First-principles data

Formula & Space group & System & Theory & Remark & Result \\
\hline
(100)-oriented Ag$_2$CuInS$_4$ surface & I$\bar{4}$ & slab thickness = 14.0 Å & HSEsol & - & electron work function 5.77 eV \\
Ba$_2$GePt$_6$Sn & C2/m & neutral interstitial Ge (Ge$_{\mathrm{i}}$), 30-atom cell, μ$_i$ = μ$_i$(pure element) & mBEEF & doubtful: it includes the strain energy of another functional's geometry & defect formation energy -0.11 eV \\
(10$\bar{1}$0)-oriented MgYZn surface & P$\bar{6}$2m & slab thickness = 19.3 Å & BLYP & doubtful: it includes the strain energy of another functional's geometry & surface energy σ 0.90 J m-2 \\
Sn2S3Se & C2 & Te substituting for S (site 2 of 2), 1 in 18 & DFT-PBEsol & - & energy of substitution 0.51 eV \\